Computed values

crystal, space group, case, functional, remark, energy of formation [eV/atom]
tetragonal Ba4Bi2S, I4/mmm, -, PET-OMat-S (machine-learned potential), -, -1.16
LaP2, Cc, -, r2SCAN, -, -1.28
tetragonal Mn2Ga5, P4/mbm, -, r²SCAN+rVV10, doubtful: it includes the strain energy of another functional's geometry, -0.19
BaCoNiP2, I-4m2, -, PBEsol, -, -0.87
Ca2Pd2In3, C2/m, -, r2SCAN, -, -0.70
Sb2TaVO8, Cm, -, PBEsol, -, -2.10
monoclinic Ti2Mo3S10, Cm, "2D slab, number of layers: 1", rev-vdW-DF2, doubtful: it includes the strain energy of another functional's geometry, -1.10
VWPd4, P4/mmm, -, r2SCAN, -, -0.14
Ba4Nb2O9, P63/m, -, HSE06, -, -2.98
triclinic Sn2TiTe3Se3, P1, -, r²SCAN+rVV10, doubtful: it includes the strain energy of another functional's geometry, -0.48
HgZn2SeTe2, Pm, -, LDA, doubtful: it includes the strain energy of another functional's geometry, -0.33
tetragonal Sc4FeGa3, P4/mmm, -, r²SCAN+rVV10, doubtful: it includes the strain energy of another functional's geometry, -0.52
trigonal CaSnTeO6, P312, -, rMS-RPBEl, doubtful: it includes the strain energy of another functional's geometry, -1.65
orthorhombic Sc8BiSb3S4, Fmm2, -, vdW-DF3-opt2, -, -1.45
orthorhombic Ta2Mo4B3C, Amm2, -, rSCAN, doubtful: it includes the strain energy of another functional's geometry, -0.29
monoclinic TaVPt2, C2/m, -, MS0, doubtful: it includes the strain energy of another functional's geometry, -0.72